Simulation summary

With r²SCAN+rVV10//rev-vdW-DF2, we obtain for Cl-precovered Mo(110) (8.9 Cl per nm²) with adsorbed HCOO (slab cell with a surface area of 1.12 nm²) (remark: the same calculation in rev-vdW-DF2 missed its lab check on clean surfaces; the layer rearranges into a higher form than its reference, and a lower one may exist) a formation energy E_f with respect to gaseous H2O, CH4 and H2 of 1.69 eV and an E_ads − E_ads(clean surface), positive if weaker of 1.80 eV.
With r²SCAN+rVV10, we obtain for the reaction [C6H5N]H* + Mo(NMe2)4 → [C6H5N]Mo(NMe2)3* + HNMe2 (Mo(NMe2)4 = tetrakis(dimethylamido)molybdenum) at a full inhibitor layer of aniline (bound by aniline + OH* → C6H6N* + H2O; 4.5 per nm²), less one molecule per cell, on amorphous Al2O3 film surface with an areal OH density of 7.2/nm² (in-plane cell area 1.11 nm²) (remark: not checked against measurements; an unconfirmed saddle; its electronic state is in doubt; one patch of a glass that a learned potential made; the slab has a lower form) a transition-state energy relative to the separated reactants of 1.64 eV and a reaction barrier from the adsorbed state of 2.33 eV.
Calculations on bis(ethylcyclopentadienyl)ruthenium adsorbed on a full inhibitor layer of bis(dimethylamino)dimethylsilane (bound by SiMe2(NMe2)2 + H* → SiC4H12N* + C2H7N; 2.0 per nm²) on OH- and NH-terminated β-Si3N4(0001) (6.0 OH/nm², 6.0 NH/nm²) (in-plane cell area 1.50 nm²) with rev-vdW-DF2//r²SCAN+rVV10 (remark: not checked against measurements; the slab has a lower form) yield a ΔE_ads for the molecularly adsorbed state (negative = stable) of -0.54 eV.
Calculations on an O atom (bonded to 1 In and 2 Ga; 2.23 Å from the defect) at an O vacancy (charge +2; the missing O was bonded to 3 In and 1 Ga; nearest metals Ga at 2.1 Å, In at 2.5 Å, In at 2.5 Å, In at 2.7 Å and In at 3.3 Å) in a-In–Ga–Zn–O with cation ratio In:Ga:Zn = 3:1:1 with DFT-r2SCAN (remark: such values missed their lab check; a learned potential made the glass) yield a ¹⁷O quadrupolar coupling constant C_Q of 6.05 MHz and an electric field gradient asymmetry parameter of 0.58.
Calculations on Co on Ga's site in wurtzite GaN [P63mc] (in its lowest form at each charge) with DFT-HSE06 (remark: not checked against measurements) yield a ΔE_form at ε_vol = -1.5% (hydrostatic), q = +1, E_F at VBM of -4 meV, a ΔE_form at ε_vol = +1.5% (hydrostatic), q = +1, E_F at VBM of 3 meV, a change in defect formation energy at -2% biaxial strain in the (001) plane for charge state +1, with the Fermi level at the VBM of 46 meV, a change in defect formation energy at +2% biaxial strain in the (001) plane for charge state +1, with the Fermi level at the VBM of 70 meV, a strain-induced shift in formation energy for the lowest-energy defect orientation, uniaxial stress along [100], -1% strain, q = +1, E_F = E_VBM of 46 meV and a strain-induced shift in formation energy for the lowest-energy defect orientation, uniaxial stress along [100], +1% strain, q = +1, E_F = E_VBM of 25 meV.
With r²SCAN-D4//ωB97X-D3(BJ), we obtain for the electron-impact fragmentation of LaCl3(C2H4) gas into the cation LaCl2(C2H4)⁺ and the atomic anion Cl⁻ (remark: not checked against measurements) a 0 K thermochemical threshold energy of 7.29 eV.
With rev-vdW-DF2, we obtain for AlH(CH3)I_ad → Al(CH3)I_ad + H_ad on Al-terminated γ-TiAl (110) (remark: the saddle has no imaginary mode on a rigid slab; the saddle is mainly another motion than the bond's breaking) an Al-H bond length in the transition state (breaking bond) of 1.91 Å, a total net Bader charge of the adsorbed species in the TS geometry of -1.09 e and a ZPE correction to the forward barrier of -0.03 eV.
Calculations on a free-standing 0.62 nm thick (111) film of NiSi2 [Fm-3m] (6 atomic layers, both faces Si-terminated and cut 0.78 Å above the next Ni layer, with 8 F atoms/nm² adsorbed in an ordered layer on the top face, 300 K, current along [1-21]) with DFT-r2SCAN (remark: not checked against measurements; for the clean film: a slightly lower magnetic state may exist) yield a ballistic conductance ratio G/G_clean (same crystallographic direction) of 1.14.